Relaxed structures from a DFT study of these cases:
- a Si dangling bond (backed by two Si and one Ge) with P in place of the Si near the interface of SiO2 on Si0.5Ge0.5(001) strained to Si
- a Si dangling bond (backed by two Si and one Ge) near the interface of SiO2 on Si0.5Ge0.5(001) strained to Si

They can include metastable forms and reference structures, such as a clean host or a free molecule. Learned potentials proposed many of the starting structures, and made any amorphous part.

A periodic cell (Ge44H5O69PSi88, charge -2), relaxed in r2SCAN:
207
Lattice="10.8886 0 0 0 10.8886 0 0.5626 0.159 30.5215" pbc="T T T"
O 2.885 8.153 0.117
O 8.371 2.695 0.255
Si 1.704 7.094 0.597
P 7.5 7.326 0.644
Si 3.967 9.299 0.635
Si 1.313 1.225 0.704
Si 4.384 4.143 0.653
Si 7.288 1.559 0.78
Si 9.062 9.037 0.769
Si 9.412 3.831 0.866
Si 2.798 5.399 1.876
Ge 5.698 8.224 1.933
Si 8.298 5.586 1.989
Ge 0.12 8.224 1.953
Si 2.822 10.863 1.996
Ge 5.72 2.809 2.059
Si 8.271 10.808 2.111
Ge 0.106 2.655 2.156
Ge 4.232 6.768 3.291
Ge 4.218 1.386 3.362
Si 1.541 4.079 3.397
Ge 9.727 6.792 3.447
Si 1.488 9.547 3.416
Ge 9.624 1.268 3.543
Si 7.04 4.191 3.452
Si 6.9 9.556 3.499
Si 2.891 8.178 4.714
Si 2.892 2.766 4.784
Si 8.326 2.788 4.827
Ge 5.563 5.424 4.831
Si 8.321 8.201 4.79
Ge 0.178 5.38 4.855
Ge 0.148 10.805 4.917
Ge 5.534 10.889 4.871
Ge 1.559 1.376 6.221
Ge 6.983 1.399 6.232
Si 4.197 4.077 6.234
Ge 1.595 6.808 6.204
Ge 6.993 6.823 6.22
Si 4.154 9.5 6.214
Si 9.665 4.055 6.26
Si 9.615 9.484 6.27
Ge 5.593 2.773 7.642
Si 2.876 5.404 7.633
Si 8.302 5.393 7.609
Ge 0.16 8.169 7.623
Ge 5.581 8.21 7.62
Si 2.842 10.836 7.618
Si 8.288 10.853 7.625
Ge 0.162 2.738 7.658
Ge 4.185 1.351 9.002
Si 1.557 4.073 9.047
Si 6.995 4.088 9.049
Ge 9.647 6.766 9.016
Si 1.519 9.519 9.04
Si 6.958 9.54 9.041
Ge 9.627 1.342 9.054
Ge 4.204 6.802 9.05
Si 2.893 2.739 10.434
Ge 11.036 5.373 10.438
Si 2.859 8.205 10.437
Si 8.305 8.169 10.38
Ge 5.557 10.875 10.43
Si 8.308 2.755 10.457
Ge 5.608 5.404 10.458
Ge 11.022 10.826 10.463
Ge 1.57 1.341 11.838
Ge 1.554 6.765 11.833
Si 9.6 9.466 11.814
Si 4.167 9.564 11.839
Ge 6.927 1.389 11.863
Si 4.228 4.058 11.857
Si 9.663 4.059 11.87
Ge 7.018 6.803 11.855
Ge 11.078 2.727 13.24
Si 2.916 5.392 13.237
Ge 10.969 8.108 13.196
Ge 5.59 8.243 13.18
Si 8.227 10.787 13.164
Si 8.342 5.399 13.27
Si 2.866 10.87 13.306
Ge 5.568 2.785 13.361
Ge 9.613 1.24 14.487
Si 1.463 9.435 14.548
Si 1.599 4.066 14.64
Ge 4.266 6.845 14.607
Si 7.026 4.14 14.734
Ge 9.642 6.769 14.745
Si 6.917 9.531 14.663
Ge 4.167 1.389 14.811
Si 10.93 10.702 15.846
Si 8.38 2.648 15.951
Si 2.806 8.162 15.959
Ge 11.135 5.379 16.076
Ge 5.816 5.701 16.103
Si 8.267 8.227 16.066
Si 3.025 2.99 16.204
Ge 5.623 10.885 16.165
O 1.075 0.852 16.591
Si 10.085 3.598 17.227
Si 4.233 4.598 17.341
Si 3.988 9.593 17.35
Si 7.325 1.156 17.408
Si 1.836 6.569 17.382
Si 9.434 9.741 17.353
Si 0.807 1.992 17.705
O 2.303 2.637 17.703
Ge 6.949 7.168 17.762
O 3.075 5.629 17.921
O 8.417 10.919 17.925
H 3.084 10.535 18.07
O 5.02 3.966 18.631
H 9.665 3.984 18.588
O 6.821 1.998 18.725
O 1.118 7.194 18.715
O 9.998 8.953 18.693
Si 5.353 8.544 18.877
O 11.238 1.216 19.059
Si 6.331 3.396 19.371
O 7.558 4.466 19.433
Si 10.644 7.661 19.433
O 9.603 6.405 19.484
Si 8.015 6.025 19.646
O 5.956 9.835 19.737
O 4.769 7.528 20.049
Si 10.935 1.239 20.635
O 5.861 3.106 20.881
O 11.055 8.133 20.934
O 9.344 1.183 21.001
O 0.676 2.604 21.204
O 7.752 6.318 21.247
Si 5.651 10.409 21.221
O 4.652 0.788 21.28
O 0.706 10.777 21.265
O 3.269 2.976 21.519
Si 4.578 7.676 21.649
Si 4.728 2.343 21.731
O 1.603 4.974 21.921
Si 10.933 9.431 21.886
O 7.042 10.911 21.854
O 3.052 7.279 22.014
Si 8.602 0.256 22.116
Si 1.796 3.353 22.081
O 4.946 9.206 22.063
O 9.35 9.708 22.131
O 5.532 6.682 22.488
Si 7.027 6.109 22.683
Si 2.345 6.082 22.838
O 6.986 4.551 23.152
O 5.218 2.517 23.269
O 0.771 9.157 23.296
O 8.759 0.959 23.557
O 1.55 2.838 23.59
O 3.489 5.254 23.629
O 7.725 6.955 23.878
O 1.355 6.697 23.951
Si 6.206 3.491 24.11
H 1.984 3.269 24.335
Si 0.668 8.062 24.477
O 10.029 7.725 24.79
Si 8.112 1.206 25.011
O 7.218 2.555 24.95
O 5.33 4.337 25.179
Si 3.924 5.12 25.172
Si 8.585 7.203 25.228
O 7.211 10.797 25.424
O 2.726 4.231 25.821
O 4.069 6.576 25.842
O 1.369 8.628 25.798
O 9.341 1.45 26.03
O 8.712 5.797 26.037
O 7.956 8.359 26.18
O 5.442 8.844 26.227
Si 6.894 9.559 26.438
H 2.808 10.607 26.418
O 0.779 2.675 26.71
Si 4.561 7.668 26.94
Si 2.135 9.431 26.979
Si 2.061 3.563 27.142
Si 10.167 2.226 27.182
O 9.369 3.607 27.511
Si 9 5.196 27.522
O 3.255 8.393 27.568
O 3.193 2.63 27.804
O 5.362 4.176 27.937
O 6.946 10.192 27.927
O 5.444 6.853 28.031
O 1.672 4.759 28.138
O 10.255 6.038 28.138
O 1.073 9.923 28.095
O 5.428 1.47 28.255
O 10.339 1.151 28.387
O 7.656 5.402 28.386
Si 4.625 2.846 28.529
Si 6.066 5.478 28.64
Si 6.191 0.246 29.016
Si 0.611 5.549 29.073
Si 10.988 10.728 29.122
O 9.876 9.704 29.709
O 1.435 6.745 29.772
O 5.122 10.22 29.814
O 7.277 0.94 29.974
O 4.429 3.149 30.104
O 10.88 4.511 30.123
H 2.436 2.221 30.162
O 5.753 5.399 30.226
O 0.911 0.314 30.425

A periodic cell (Ge44H5O69PSi88, charge -1, net moment 1 μB), relaxed in r2SCAN:
207
Lattice="10.8886 0 0 0 10.8886 0 0.5626 0.159 30.5215" pbc="T T T"
O 2.885 8.149 0.129
O 8.367 2.694 0.261
Si 4.381 4.141 0.641
Si 1.702 7.086 0.59
P 7.498 7.314 0.64
Si 3.972 9.296 0.626
Si 1.306 1.216 0.689
Si 7.285 1.553 0.773
Si 9.066 9.03 0.766
Si 9.415 3.831 0.853
Si 2.799 5.395 1.875
Ge 5.701 8.213 1.931
Si 8.301 5.589 1.99
Ge 0.122 8.215 1.952
Si 2.822 10.863 1.99
Ge 0.109 2.654 2.149
Ge 5.716 2.804 2.051
Si 8.27 10.807 2.107
Ge 4.233 6.762 3.289
Ge 4.217 1.384 3.357
Si 1.54 4.077 3.396
Si 7.03 4.19 3.447
Ge 9.73 6.79 3.449
Si 1.487 9.547 3.411
Ge 9.631 1.264 3.533
Si 6.898 9.553 3.496
Si 2.89 8.178 4.714
Si 2.892 2.762 4.785
Si 8.33 2.781 4.819
Ge 5.562 5.426 4.832
Si 8.322 8.197 4.795
Ge 0.182 5.381 4.857
Ge 0.15 10.806 4.915
Ge 5.532 10.891 4.866
Ge 1.556 1.377 6.22
Ge 6.98 1.4 6.226
Si 4.198 4.077 6.234
Ge 1.593 6.812 6.202
Ge 6.988 6.822 6.219
Si 4.155 9.504 6.211
Si 9.665 4.056 6.254
Si 9.619 9.487 6.27
Ge 5.595 2.771 7.643
Si 2.877 5.412 7.635
Si 8.304 5.397 7.61
Ge 0.162 8.169 7.626
Ge 5.58 8.211 7.622
Si 2.843 10.842 7.619
Si 8.292 10.862 7.627
Ge 0.162 2.738 7.658
Ge 4.187 1.353 9.002
Si 1.554 4.077 9.046
Ge 9.653 6.765 9.017
Si 1.518 9.522 9.041
Si 6.956 9.546 9.04
Ge 9.633 1.344 9.058
Si 6.993 4.09 9.051
Ge 4.208 6.804 9.052
Si 2.894 2.742 10.434
Ge 11.037 5.377 10.442
Si 2.86 8.206 10.441
Si 8.306 8.17 10.38
Ge 5.557 10.882 10.435
Si 8.31 2.754 10.461
Ge 5.61 5.41 10.461
Ge 11.026 10.833 10.467
Ge 1.569 1.349 11.841
Ge 1.55 6.772 11.836
Si 9.6 9.472 11.812
Si 4.172 9.567 11.845
Ge 6.923 1.395 11.865
Si 4.227 4.064 11.858
Si 9.666 4.062 11.874
Ge 7.017 6.81 11.857
Ge 11.076 2.726 13.249
Si 2.916 5.402 13.243
Ge 10.966 8.111 13.2
Ge 5.592 8.243 13.187
Si 8.226 10.795 13.166
Si 8.345 5.408 13.276
Si 2.868 10.88 13.312
Ge 5.567 2.789 13.364
Ge 9.611 1.243 14.492
Si 1.463 9.438 14.549
Si 1.598 4.07 14.644
Ge 4.271 6.847 14.613
Si 7.025 4.143 14.735
Si 6.918 9.534 14.666
Ge 4.173 1.391 14.815
Ge 9.645 6.773 14.751
Si 10.935 10.71 15.852
Si 8.379 2.652 15.956
Si 2.807 8.163 15.961
Ge 11.135 5.38 16.083
Ge 5.819 5.705 16.111
Si 8.268 8.228 16.073
Si 3.026 2.99 16.21
Ge 5.622 10.884 16.171
O 1.081 0.867 16.583
Si 10.085 3.6 17.236
Si 4.236 4.597 17.348
Si 7.323 1.159 17.413
Si 1.836 6.573 17.388
Si 3.985 9.595 17.355
Si 9.44 9.744 17.36
Si 0.809 1.994 17.713
O 2.303 2.644 17.705
Ge 6.949 7.174 17.77
O 3.075 5.63 17.913
O 8.419 10.922 17.917
H 3.074 10.543 18.057
O 5.022 3.966 18.634
H 9.661 3.991 18.593
O 6.819 2 18.726
O 1.119 7.198 18.716
O 10.003 8.955 18.694
Si 5.35 8.55 18.885
O 11.234 1.206 19.054
Si 6.333 3.399 19.378
O 7.559 4.47 19.423
Si 10.647 7.664 19.441
O 9.605 6.409 19.479
Si 8.019 6.025 19.651
O 5.954 9.843 19.733
O 4.769 7.529 20.047
Si 10.938 1.238 20.635
O 5.865 3.109 20.886
O 11.056 8.135 20.938
O 9.346 1.184 20.998
O 0.683 2.606 21.186
O 7.752 6.316 21.246
Si 5.651 10.414 21.222
O 4.654 0.794 21.275
O 0.709 10.777 21.265
O 3.272 2.983 21.512
Si 4.728 2.347 21.734
Si 4.577 7.678 21.651
O 7.044 10.913 21.85
O 1.601 4.976 21.917
Si 10.934 9.434 21.892
O 3.051 7.279 22.011
Si 8.603 0.259 22.116
Si 1.797 3.355 22.073
O 4.944 9.209 22.058
O 9.351 9.71 22.13
O 5.534 6.686 22.486
Si 7.027 6.108 22.685
Si 2.345 6.082 22.837
O 6.984 4.551 23.153
O 5.218 2.517 23.271
O 0.768 9.157 23.302
O 8.759 0.963 23.556
O 1.547 2.831 23.579
O 3.491 5.254 23.625
O 7.73 6.955 23.875
O 1.36 6.697 23.953
Si 6.206 3.491 24.113
H 1.982 3.26 24.324
Si 0.67 8.059 24.481
O 10.034 7.716 24.799
Si 8.109 1.205 25.009
O 7.217 2.555 24.954
O 5.33 4.336 25.182
Si 3.922 5.117 25.168
Si 8.586 7.199 25.228
O 7.207 10.794 25.419
O 2.724 4.223 25.813
O 4.062 6.569 25.847
O 1.37 8.626 25.803
O 9.336 1.442 26.034
O 8.703 5.792 26.037
O 7.955 8.355 26.179
O 5.439 8.84 26.224
Si 6.892 9.555 26.429
H 2.806 10.61 26.43
O 0.777 2.668 26.712
Si 4.559 7.665 26.938
Si 2.136 9.428 26.982
Si 2.06 3.557 27.133
Si 10.164 2.22 27.181
O 9.368 3.602 27.517
Si 8.996 5.19 27.518
O 3.258 8.392 27.575
O 3.191 2.626 27.802
O 5.361 4.174 27.939
O 6.945 10.187 27.922
O 5.445 6.853 28.032
O 1.675 4.755 28.132
O 10.251 6.034 28.137
O 1.074 9.913 28.106
O 5.429 1.47 28.259
O 10.336 1.146 28.391
O 7.658 5.397 28.394
Si 4.621 2.844 28.523
Si 6.067 5.477 28.635
Si 6.193 0.241 29.005
Si 0.612 5.545 29.059
Si 10.982 10.72 29.118
O 9.869 9.694 29.71
O 1.434 6.739 29.77
O 5.124 10.215 29.811
O 7.279 0.927 29.975
H 2.427 2.204 30.14
O 4.419 3.146 30.102
O 10.886 4.508 30.119
O 5.752 5.398 30.225
O 0.894 0.299 30.437

A periodic cell (Ge44H5O69PSi88), relaxed in r2SCAN:
207
Lattice="10.8886 0 0 0 10.8886 0 0.5626 0.159 30.5215" pbc="T T T"
O 2.883 8.143 0.139
O 8.362 2.691 0.266
Si 4.379 4.135 0.627
Si 1.699 7.076 0.58
P 7.495 7.301 0.632
Si 3.974 9.292 0.614
Si 1.299 1.206 0.675
Si 7.28 1.547 0.763
Si 9.417 3.829 0.837
Si 9.069 9.024 0.762
Si 2.8 5.39 1.869
Ge 0.124 8.206 1.948
Ge 5.704 8.201 1.925
Ge 5.712 2.799 2.043
Si 8.302 5.592 1.988
Si 2.821 10.861 1.983
Ge 0.111 2.652 2.14
Si 8.268 10.805 2.102
Ge 4.235 6.754 3.283
Ge 4.216 1.38 3.35
Si 1.539 4.075 3.392
Si 7.02 4.187 3.442
Ge 9.732 6.787 3.447
Si 1.484 9.545 3.405
Ge 9.637 1.258 3.522
Si 6.896 9.547 3.49
Si 2.89 8.175 4.713
Si 2.893 2.756 4.784
Si 8.333 2.771 4.813
Ge 5.56 5.428 4.832
Si 8.323 8.19 4.8
Ge 0.186 5.382 4.856
Ge 0.152 10.808 4.912
Ge 5.531 10.893 4.86
Ge 1.553 1.376 6.218
Ge 6.975 1.4 6.22
Si 4.199 4.077 6.233
Si 9.668 4.056 6.247
Ge 1.589 6.814 6.2
Ge 6.981 6.821 6.218
Si 4.157 9.506 6.208
Si 9.624 9.489 6.269
Ge 5.596 2.768 7.646
Si 2.879 5.42 7.637
Si 8.308 5.402 7.611
Ge 0.165 8.167 7.63
Ge 5.581 8.211 7.625
Si 2.844 10.849 7.621
Si 8.296 10.873 7.631
Ge 0.163 2.736 7.659
Ge 4.19 1.354 9.005
Si 1.552 4.08 9.046
Ge 9.66 6.764 9.019
Si 1.518 9.525 9.043
Si 6.955 9.551 9.04
Ge 9.639 1.346 9.063
Si 6.992 4.092 9.053
Ge 4.213 6.806 9.056
Si 2.895 2.744 10.437
Ge 11.039 5.381 10.448
Si 2.862 8.206 10.448
Si 8.308 8.17 10.382
Ge 5.559 10.89 10.442
Si 8.312 2.753 10.469
Ge 5.612 5.417 10.468
Ge 11.03 10.84 10.473
Ge 1.568 1.358 11.848
Ge 1.546 6.779 11.842
Si 9.601 9.478 11.812
Ge 6.92 1.402 11.872
Si 4.227 4.07 11.862
Si 9.669 4.066 11.88
Ge 7.016 6.816 11.861
Si 4.177 9.57 11.853
Ge 10.964 8.115 13.207
Ge 5.593 8.245 13.196
Si 8.225 10.803 13.171
Ge 11.076 2.727 13.261
Si 2.916 5.412 13.251
Si 8.348 5.417 13.283
Si 2.871 10.888 13.318
Ge 5.566 2.794 13.37
Ge 9.61 1.246 14.5
Ge 4.275 6.849 14.621
Si 1.464 9.443 14.552
Si 1.598 4.075 14.651
Si 7.026 4.149 14.74
Si 6.92 9.538 14.671
Ge 4.178 1.394 14.822
Ge 9.648 6.777 14.76
Si 10.94 10.718 15.86
Si 8.38 2.657 15.963
Si 2.808 8.166 15.965
Ge 11.135 5.383 16.091
Ge 5.822 5.709 16.12
Si 8.271 8.233 16.081
Si 3.027 2.993 16.217
Ge 5.623 10.885 16.177
O 1.086 0.883 16.573
Si 10.086 3.604 17.245
Si 7.322 1.163 17.421
Si 4.239 4.598 17.357
Si 1.836 6.578 17.394
Si 3.984 9.599 17.36
Si 9.445 9.749 17.369
Si 0.81 1.996 17.719
O 2.304 2.65 17.709
Ge 6.952 7.18 17.778
O 3.076 5.632 17.909
O 8.42 10.927 17.913
H 3.067 10.552 18.047
O 5.024 3.967 18.637
H 9.659 3.998 18.599
O 6.819 2.004 18.728
O 1.121 7.204 18.718
O 10.007 8.958 18.696
Si 5.348 8.555 18.893
O 11.229 1.196 19.047
Si 6.335 3.402 19.387
O 7.56 4.473 19.415
O 9.607 6.412 19.475
Si 10.649 7.667 19.45
Si 8.024 6.025 19.658
O 5.953 9.85 19.73
O 4.77 7.529 20.046
Si 10.94 1.237 20.634
O 5.87 3.113 20.892
O 11.059 8.138 20.943
O 9.349 1.186 20.997
O 0.69 2.611 21.163
O 7.753 6.315 21.247
Si 5.652 10.418 21.224
O 4.656 0.798 21.274
O 0.713 10.779 21.264
O 3.275 2.989 21.507
Si 4.728 2.35 21.737
Si 4.577 7.679 21.654
O 7.048 10.914 21.846
O 1.601 4.98 21.91
Si 10.939 9.438 21.898
O 3.051 7.282 22.008
Si 8.606 0.262 22.117
Si 1.797 3.359 22.062
O 4.947 9.211 22.055
O 9.355 9.714 22.133
O 5.536 6.686 22.484
Si 7.026 6.107 22.688
Si 2.344 6.083 22.833
O 6.984 4.551 23.155
O 5.215 2.519 23.274
O 0.773 9.16 23.307
O 8.758 0.967 23.556
O 1.538 2.829 23.564
O 3.491 5.254 23.621
O 7.731 6.957 23.873
O 1.361 6.697 23.951
Si 6.205 3.492 24.116
H 1.977 3.249 24.311
Si 0.672 8.058 24.481
O 10.036 7.716 24.801
Si 8.104 1.203 25.008
O 7.214 2.554 24.959
O 5.33 4.34 25.184
Si 3.919 5.115 25.163
Si 8.588 7.197 25.224
O 7.203 10.79 25.414
O 2.723 4.214 25.805
O 1.372 8.622 25.806
O 4.052 6.564 25.852
O 9.327 1.434 26.041
O 8.703 5.788 26.034
O 7.954 8.35 26.179
O 5.436 8.835 26.222
Si 6.89 9.549 26.419
H 2.8 10.613 26.438
O 0.773 2.659 26.71
Si 4.555 7.662 26.935
Si 2.136 9.425 26.983
Si 2.057 3.55 27.122
Si 10.16 2.214 27.179
O 9.369 3.598 27.523
Si 8.993 5.186 27.512
O 3.258 8.393 27.581
O 3.185 2.62 27.801
O 5.357 4.17 27.939
O 6.945 10.18 27.917
O 5.44 6.851 28.034
O 1.674 4.749 28.124
O 10.245 6.032 28.139
O 1.072 9.902 28.113
O 5.428 1.467 28.258
O 10.335 1.143 28.397
O 7.656 5.393 28.394
Si 4.616 2.84 28.515
Si 6.065 5.475 28.626
Si 6.192 0.236 28.992
Si 0.612 5.539 29.045
Si 10.977 10.713 29.113
O 9.861 9.685 29.711
O 1.432 6.732 29.767
O 5.124 10.211 29.806
O 7.276 0.915 29.974
H 2.422 2.188 30.125
O 4.411 3.139 30.098
O 10.893 4.503 30.114
O 5.754 5.393 30.222
O 0.882 0.282 30.445

A periodic cell (Ge44H5O69PSi88, charge +1, net moment 1 μB), relaxed in r2SCAN:
207
Lattice="10.8886 0 0 0 10.8886 0 0.5626 0.159 30.5215" pbc="T T T"
O 2.879 8.148 0.142
O 8.358 2.695 0.269
Si 4.377 4.137 0.609
Si 1.696 7.078 0.566
P 7.486 7.296 0.624
Si 3.973 9.297 0.602
Si 1.292 1.202 0.656
Si 9.061 9.023 0.749
Si 7.279 1.546 0.753
Si 9.416 3.833 0.83
Si 2.801 5.393 1.866
Ge 0.117 8.207 1.943
Ge 5.702 8.203 1.917
Ge 5.704 2.797 2.036
Si 8.296 5.593 1.985
Si 2.818 10.865 1.974
Ge 0.114 2.652 2.128
Si 8.27 10.806 2.103
Ge 4.212 1.381 3.342
Ge 4.234 6.757 3.273
Si 1.537 4.076 3.38
Si 7.013 4.185 3.429
Ge 9.728 6.788 3.44
Si 1.482 9.546 3.39
Ge 9.641 1.264 3.511
Si 6.892 9.548 3.482
Si 2.888 8.177 4.713
Si 2.888 2.758 4.785
Si 8.329 2.773 4.814
Ge 5.559 5.433 4.83
Si 8.319 8.19 4.802
Ge 0.186 5.384 4.851
Ge 0.151 10.807 4.909
Ge 5.53 10.896 4.857
Ge 1.549 1.374 6.212
Ge 6.972 1.4 6.214
Si 4.198 4.08 6.223
Si 9.667 4.06 6.239
Ge 1.587 6.812 6.193
Ge 6.978 6.82 6.215
Si 4.157 9.51 6.201
Si 9.622 9.492 6.262
Ge 5.594 2.771 7.649
Si 2.88 5.422 7.643
Si 8.309 5.404 7.618
Ge 0.165 8.167 7.633
Ge 5.576 8.212 7.629
Si 2.845 10.85 7.627
Si 8.295 10.875 7.637
Ge 0.159 2.736 7.662
Ge 4.189 1.359 9.004
Si 1.55 4.079 9.042
Ge 9.659 6.767 9.02
Si 1.517 9.525 9.041
Si 6.952 9.551 9.039
Ge 9.637 1.349 9.063
Si 6.99 4.094 9.051
Ge 4.211 6.809 9.056
Si 2.893 2.745 10.448
Si 8.304 8.171 10.393
Si 8.308 2.755 10.48
Ge 5.612 5.419 10.477
Ge 11.041 5.384 10.457
Si 2.859 8.207 10.46
Ge 11.03 10.841 10.481
Ge 5.559 10.893 10.451
Ge 1.545 6.778 11.849
Si 9.601 9.48 11.816
Ge 1.567 1.357 11.852
Ge 6.916 1.404 11.878
Si 4.227 4.073 11.866
Si 9.668 4.069 11.883
Ge 7.014 6.817 11.869
Si 4.175 9.573 11.856
Ge 10.961 8.115 13.22
Ge 5.59 8.246 13.211
Si 8.224 10.804 13.18
Ge 11.074 2.727 13.273
Si 2.917 5.412 13.265
Si 8.348 5.418 13.297
Si 2.871 10.89 13.331
Ge 5.564 2.796 13.384
Ge 9.605 1.249 14.507
Ge 4.272 6.851 14.634
Si 1.464 9.444 14.559
Si 1.597 4.075 14.66
Si 6.921 9.54 14.68
Ge 4.175 1.396 14.83
Si 7.024 4.152 14.751
Ge 9.646 6.779 14.772
Si 10.938 10.721 15.869
Si 8.38 2.659 15.976
Si 2.806 8.169 15.978
Ge 11.135 5.383 16.105
Ge 5.822 5.714 16.134
Si 8.268 8.235 16.096
Si 3.026 2.995 16.234
Ge 5.621 10.887 16.188
O 1.082 0.895 16.565
Si 10.085 3.606 17.259
Si 7.32 1.166 17.434
Si 4.239 4.601 17.371
Si 1.834 6.582 17.41
Si 3.982 9.603 17.369
Si 9.446 9.751 17.384
Si 0.808 1.993 17.73
O 2.301 2.649 17.718
Ge 6.952 7.181 17.791
O 3.075 5.636 17.915
O 8.418 10.928 17.918
H 3.063 10.56 18.047
O 5.025 3.969 18.645
H 9.656 4.004 18.61
O 6.814 2.006 18.735
O 1.118 7.208 18.727
O 10.007 8.958 18.705
Si 5.345 8.557 18.904
O 11.223 1.18 19.043
Si 6.334 3.403 19.401
O 7.56 4.473 19.416
O 9.605 6.413 19.478
Si 10.647 7.668 19.466
Si 8.026 6.021 19.671
O 5.949 9.854 19.731
O 4.762 7.529 20.046
Si 10.94 1.232 20.637
O 5.869 3.115 20.902
O 9.349 1.183 20.996
O 11.055 8.139 20.956
O 0.694 2.611 21.145
Si 5.651 10.419 21.231
O 4.656 0.799 21.276
O 7.75 6.313 21.253
O 0.716 10.777 21.268
O 3.274 2.989 21.51
Si 4.725 2.349 21.747
Si 4.57 7.678 21.657
O 7.05 10.909 21.846
O 1.598 4.98 21.902
Si 10.941 9.441 21.912
O 3.043 7.283 22.006
Si 8.606 0.264 22.122
Si 1.793 3.36 22.057
O 4.944 9.209 22.055
O 9.359 9.719 22.148
O 5.528 6.681 22.48
Si 7.018 6.104 22.694
Si 2.337 6.082 22.829
O 6.979 4.549 23.161
O 5.213 2.515 23.283
O 0.779 9.162 23.317
O 8.75 0.982 23.556
O 1.524 2.828 23.555
O 3.486 5.255 23.617
O 1.354 6.692 23.95
O 7.719 6.959 23.876
Si 6.2 3.492 24.123
H 1.962 3.248 24.303
Si 0.668 8.052 24.483
O 10.029 7.715 24.794
Si 8.099 1.207 25.009
O 7.207 2.558 24.973
O 5.322 4.342 25.188
Si 3.913 5.119 25.159
Si 8.583 7.197 25.222
O 7.203 10.79 25.412
O 2.715 4.22 25.803
O 1.363 8.605 25.818
O 4.047 6.567 25.85
O 9.324 1.433 26.043
O 8.699 5.785 26.03
O 7.951 8.346 26.183
O 5.434 8.838 26.22
Si 6.89 9.547 26.413
H 2.787 10.61 26.429
O 0.771 2.656 26.711
Si 4.553 7.665 26.93
Si 2.132 9.42 26.98
Si 2.055 3.548 27.115
Si 10.157 2.214 27.176
O 9.37 3.599 27.529
Si 8.992 5.185 27.506
O 3.26 8.397 27.585
O 3.187 2.617 27.792
O 5.36 4.171 27.938
O 6.947 10.177 27.915
O 5.438 6.855 28.033
O 1.677 4.739 28.131
O 10.245 6.033 28.134
O 1.074 9.899 28.12
O 5.433 1.471 28.258
O 10.332 1.146 28.401
O 7.659 5.397 28.397
Si 4.615 2.841 28.504
Si 6.067 5.479 28.617
Si 6.195 0.235 28.981
Si 0.612 5.54 29.033
Si 10.972 10.711 29.105
O 9.852 9.683 29.705
O 1.432 6.735 29.759
O 5.125 10.216 29.803
O 7.278 0.908 29.974
H 2.409 2.174 30.096
O 4.403 3.14 30.092
O 10.893 4.516 30.119
O 5.754 5.396 30.218
O 0.865 0.273 30.454
